## amorphous In-Ga-Zn-O (In:Ga:Zn = 1:3:2), random atom, defectless
LAK ΔSCF on r²SCAN geometries results
remark: not checked against measurements; a learned potential made the glass
core-level Ga 2p binding-energy shift (relative to its element's mean in the defect-free film, mean over 12 sites): -0.01 eV
core-level Ga 2p binding-energy shift (relative to its element's mean in the defect-free film, lowest of 12 sites): -0.56 eV
core-level Ga 2p binding-energy shift (relative to its element's mean in the defect-free film, highest of 12 sites): 0.33 eV
scatter (1σ) of the core-level Ga 2p binding-energy shift (over 12 sites): 0.23 eV
core-level In 3d binding-energy shift (relative to its element's mean in the defect-free film, mean over 12 sites): -0.18 eV
core-level In 3d binding-energy shift (relative to its element's mean in the defect-free film, lowest of 12 sites): -0.52 eV

## gas-phase ion-pair formation e⁻ + BMe(NMe2)2 → BMe(NMe2)⁺ + NMe2⁻ + e⁻
PBE0-D3(BJ)//ωB97X-D3(BJ) results
remark: not checked against measurements
thermochemical threshold energy at 0 K: 9.79 eV

## gas-phase reaction BCl2(NEt2) → BCl2 + NEt2
a collision-limit estimate on CCSD(T)//PBE0-D3(BJ) results
remark: not checked against measurements
log10 of an upper bound on the high-pressure rate constant in s⁻¹ (200 °C): -37.6
log10 of an upper bound on the high-pressure rate constant in s⁻¹ (300 °C): -27.5
log10 of an upper bound on the high-pressure rate constant in s⁻¹ (400 °C): -20.5

## unsupported ultrathin film of alpha-phase Al2O3 (corundum, R-3c) consisting of 3 cation layers parallel to (11-20), Miller indices referred to a 4.8 × 4.8 × 13.0 Å cell, clean surface
HSE06 on r²SCAN+rVV10 geometries results
remark: not checked against measurements; it may have no barrier to the lower form; only metastable; the k-mesh can miss a band edge
electron affinity (from the bulk band edge, mean of both faces): 1.47 eV

## low-density non-crystalline InGaZnO4 (mass density 5.53 g/cm³), O atom (bonded to 2 In and 1 Ga at 1.85 to 2.12 Å), defect-free quenched configuration #1
r2SCAN meta-GGA results
remark: such values missed their lab check; a learned potential made the glass
quadrupole coupling C_Q of ¹⁷O: 6.46 MHz
field-gradient asymmetry η: 0.07

## free-standing (111) slab of monoclinic (P21/c) HfO2 with 5 cation layers, 1 O removed per 49 Å² of each surface, with 2 F added in place of each
r²SCAN+rVV10 results
remark: not checked against measurements
mean cation Bader charge in cation layer 1 (counted from the surface, mean of both faces): 2.66 e
mean cation Bader charge in cation layer 2 (counted from the surface, mean of both faces): 2.65 e
mean cation Bader charge in cation layer 3 (counted from the surface, mean of both faces): 2.65 e

## wurtzite GaN in P63mc, Li on Ga's site, charge -1, spin 1/2, about C3v symmetry, nucleus: N with 3 Ga at 1.94 Å, with the most spin
HSE06 hybrid DFT results
principal ¹⁴N hyperfine value (smallest in size): -6.53 MHz
principal ¹⁴N hyperfine value (middle in size): -6.53 MHz
principal ¹⁴N hyperfine value (largest in size): 103 MHz
core-polarization part of the isotropic ¹⁴N hyperfine coupling: -37.0 MHz

## the gas-phase dissociation tBuI⁺ → CH3CICH3 + CH3⁺, parent molecule: tert-butyl iodide
ωB97M-V//ωB97X-D3(BJ) results
remark: not checked against measurements
dissociation energy at 0 K: 4.69 eV

## clean Ru(0001), reaction MoCl5 → MoCl4* + Cl* at a full inhibitor layer of 3-hexyne (bound by hexyne → C6H9* + ½ H2; 3.2 per nm²), surface cell area 1.57 nm²
optB88-vdW//r²SCAN+rVV10 results
remark: not checked against measurements; a product has no bond to the surface, and might desorb
reaction energy (from the separated reactants to the adsorbed products): -1.58 eV

## wurtzite AlN in P63mc, no. 186, defect pair of gallium replacing aluminum and hydrogen at an interstitial site, charge +1, atom: N with 1 H at 1.01 Å, 2 Al at 1.89 Å and 1 Ga at 1.95 Å, 1.0 Å from the defect
r2SCAN meta-GGA results
Bader charge of N (ground state): -1.78 e
change in the Bader charge of N (from the perfect crystal): 0.63 e

## one Y atom on a free-standing pristine WS2 monolayer with the trigonal prismatic 1H structure, at its final position after adsorption
r²SCAN+rVV10 results
remark: this method missed its lab check
distance from the sheet's mid-plane: 3.48 Å

## Ge-substituted C54-TiSi2(111) (Si-terminated, one Si → Ge, site depth 3.1 Å), shortest axis a, longest axis c
rev-vdW-DF2 results
remark: the clean surface is partly reconstructed
height of Ge above the clean surface's top atoms: -3.09 Å
displacement of Ge from the lattice site: 0.03 Å
distance from Ge to the nearest Si: 2.56 Å
distance from Ge to the nearest Ti: 2.56 Å
Bader charge of Ge: -0.57 e
largest displacement of a host atom: 0.08 Å

## EI fragmentation of gaseous Bi(SiH3) to Bi⁺ (Bi(SiH3) + e⁻ → Bi⁺ + SiH3 + 2e⁻)
r²SCAN-D4//ωB97X-D3(BJ) results
remark: not checked against measurements; an atom's spin-orbit lowering may be too small
thermochemical threshold energy at 0 K: 9.42 eV

## gaseous MgH(OH), name: hydrido(hydroxo)magnesium
CCSD(T)//ωB97X-D3(BJ) results
remark: not checked against measurements
vertical ionization energy: 10.85 eV
adiabatic ionization energy (the cation is rearranged): 7.32 eV
adiabatic electron affinity: 0.15 eV
anion vertical detachment energy: 0.67 eV

## Ni1 Si1 in Pnma, no. 62, interstitial magnesium diffusion, lattice parameters b < a < c
r2SCAN meta-GGA results
remark: not checked against measurements
migration barrier (along [010]): 1.71 eV
migration barrier (in all three dimensions): 1.96 eV
solution energy at the highest saddle (against bulk Mg): 4.71 eV
energy of the true interstitial above the lowest form, where it takes a host atom's site: 0.33 eV
migration barrier as a true interstitial, never resting on a host atom's site: 1.77 eV

## wurtzite-type GaN with zinc substituted on 16.7% and titanium on 16.7% of the cation sites, (0001) film, ε_xx = ε_yy = -2%, single SQS cell (Ga32Zn8Ti8N48)
r²SCAN+rVV10 results
remark: this method missed its lab check
optical permittivity perpendicular to c: 6.11
optical permittivity along c: 6.43

## an isolated pair of neutral Cl and Zn atoms, lowest electronic state found, head-on collision, by centre-of-mass energy
scalar-relativistic PBE0 results
remark: not checked against measurements
distance of closest approach (at 1000 eV): 0.4981 Å
distance of closest approach (at 3000 eV): 0.3309 Å

## gas-phase reaction WOI → WI + O
RPBE//PBE0-D3(BJ) results
remark: not checked against measurements
reaction enthalpy at 298 K: 728.7 kJ/mol

## amorphous SiO2 surface with an OH density of 4.1 nm⁻², reaction O-[C8H11O2Si]* + HfCp(NMe2)3 → O-Hf(C5H5)(NMe2)2* + [C8H11O2Si]NMe2 (HfCp(NMe2)3 = (cyclopentadienyl)tris(dimethylamido)hafnium) at a full inhibitor layer of trimethoxy(phenyl)silane (bound by SiPh(OMe)3 + H* → SiC8H11O2* + CH4O; 2.1 per nm²), 1.45 nm² surface unit cell, gas-phase pressure of 10 Pa
transition-state theory on rev-vdW-DF2//r²SCAN+rVV10 results
remark: not checked against measurements; one patch of a glass that a learned potential made; the slab has a lower form; with estimated vibrations
log10 of the net rate per site in s⁻¹, ignoring competing reactions (150 °C): -31.4
log10 of the net rate per site in s⁻¹, ignoring competing reactions (250 °C): -26.7
log10 of the net rate per site in s⁻¹, ignoring competing reactions (350 °C): -23.5

## Σ31 (651)[-111] symmetric tilt grain boundary in fcc Al
r2SCAN meta-GGA results
radius of the largest interstitial hole, to the nearest nucleus: 2.13 Å

## amorphous Si3N4 with 4.3 NH2 and 4.3 NH per nm², Mo(CO)6 adsorbed on a full inhibitor layer of trichloro(propyl)silane (bound by Si(nPr)Cl3 + H* → SiC3H7Cl2* + HCl; 2.6 per nm²), less one molecule per cell,, 1.16 nm² cell, gas at 10 Pa
transition-state theory on HSE06-D3(BJ)//r²SCAN+rVV10 results
remark: not checked against measurements; one patch of a glass that a learned potential made; the slab has a lower form; with estimated vibrations
log10 of the equilibrium fractional coverage by the intact molecule, ignoring reactions (250 °C): -7.8

## polar orthorhombic (Pca21) ZrO2 with Y on 6.25% of the cation sites and compensating vacancies on 1.56% of the O sites, (111) film at -2% biaxial strain, one quasi-random Zr30Y2O63 cell
r²SCAN+rVV10 results
effective coordination number of Y: 6.4
mean bond length of Y: 2.245 Å
effective coordination number of Zr: 6.7
mean bond length of Zr: 2.130 Å
effective coordination number of O: 3.4
mean bond length of O: 2.134 Å

## β-Ga2O3 in C2/m, no. 12, platinum at an interstitial site, in the lowest-lying minimum on its diffusion path
DFT (PBEsol) results
remark: not checked against measurements
relaxation volume (charge 0): 18.9 Å³

## initially bare diamond(100), with symmetric dimers (2×1), after adsorbing 4.0 O per nm², reaction H2O(g) → O(surface) + H2(g), 1.01 nm² cell
HSE06//r²SCAN+rVV10 results
remark: r2SCAN+rVV10 missed its lab check on metals; a rebuilt layer, which a real surface needn't reach; r2SCAN+rVV10's magnetism here may be an artefact
mean reaction energy (from zero up to this coverage): -0.22 eV

## SiCl2 on H-terminated Si0.5Ge0.5(100)-(2×1), with one H per dimer atom, coverage 0.82 per nm², reacted: its Si on 1 Ge and 1 Si, inserted into a surface bond, and in the surface 1 Ge-Si bond opened
RPBE-D3//r²SCAN+rVV10 results
remark: not checked against measurements; one random arrangement of the alloy; other products may be lower
reactive adsorption energy from the gas (negative if exothermic): -1.94 eV

## gas-phase dissociative ionization e⁻ + tmeda → CH2NMe2⁺ + CH2NMe2 + 2 e⁻, parent molecule: tetramethylethylenediamine
PBE0-D3(BJ)//ωB97X-D3(BJ) results
thermochemical threshold energy at 0 K: 8.45 eV

## amorphous In-Zn-O with In:Zn = 1:1, O atom (bonded to 2 In and 2 Zn; 3.35 Å from the defect) at interstitial H (charge +1; as a hydroxyl; nearest metals Zn at 2.3 Å, Zn at 2.5 Å, In at 2.7 Å, Zn at 2.7 Å and In at 2.9 Å)
LAK on r²SCAN geometries results
remark: such values missed their lab check; a learned potential made the glass; includes a lasting rearrangement of the glass
quadrupole coupling C_Q of ¹⁷O: 2.07 MHz

## clean W(110), C atom (in CO; bonded to O, and to 3 W of the surface) of reacted W(CO)6 (split into C5O5W (on W) and CO (on W)), surface coverage 0.88 nm⁻²
r²SCAN ΔSCF on r²SCAN+rVV10 geometries results
remark: its lab check passed, but had no case like this; other products may be lower
core-level C 1s binding energy (from the Fermi level, calibrated to one measured line): 284.78 eV

## a free-standing (001) film of 6 cation layers cut from polar orthorhombic (Pca21) ZrO2, polar axis c, with 1 × (O replaced by NH) on each face per 27 Å² cell, faces named by its polarization as cut
one-shot HSE06 on r²SCAN+rVV10 orbitals and geometries results
remark: not checked against measurements; the film left that phase as it relaxed, and what it became depends on the search
excess energy per surface area (mean of both faces, relative to the crystal and free NH3 and H2O at 0 K): 1.939 J/m²
energy relative to the bulk monoclinic (P21/c) phase and free NH3 and H2O at 0 K: 600.7 meV per cation

## amorphous Ta2O5 with 4.7 OH per nm², reaction C6H6N* + H2 → aniline + H* at a full inhibitor layer of aniline (bound by aniline + OH* → C6H6N* + H2O; 3.9 per nm²), 1.27 nm² cell, gas at 10 Pa
transition-state theory on HSE06-D3(BJ)//r²SCAN+rVV10 results
remark: r2SCAN+rVV10 missed its lab check on layers' densities and losses; one patch of a glass that a learned potential made; the slab has a lower form
Arrhenius activation energy of the reaction from the adsorbed state (250 °C): 1.28 eV
log10 of the rate constant of the reaction from the adsorbed state in s⁻¹ (250 °C): -0.9
log10 of the reverse rate constant in s⁻¹ (250 °C): 8.8
Arrhenius activation energy of desorption of the gaseous product (250 °C): 0.75 eV
log10 of the rate constant of desorption of the gaseous product in s⁻¹ (250 °C): 11.0
log10 of the reaction probability per collision (250 °C): -15.1

## Mo2 N1 in I41/amd, no. 141, O randomly substituted for N, 36% of N sites, equivalent to 12.0 per 100 total lattice sites
DFT (PBEsol) results
remark: the perfect host distorts too; even the perfect host changes shape in PBEsol, so it may not keep this structure; a cell changed shape, which a film might not allow
root-mean-square displacement of the atoms from their lattice sites: 0.11 Å
largest principal strain against the perfect crystal at equal volume (in any cell, uncertain by up to 2 points): 4.4 %

## polar orthorhombic (Pca21) ZrO2 with Te on 6.25% of the cation sites, stress-free, one quasi-random Zr30Te2O64 cell, single domain, axis 1 the long one and 3 along the polarization as counted from fluorite
HSE06 hybrid DFT results
remark: not checked against measurements
elastic constant C11: 331 GPa
elastic constant C22: 373 GPa
elastic constant C33: 371 GPa
elastic constant C23: 122 GPa
elastic constant C13: 97 GPa
elastic constant C12: 129 GPa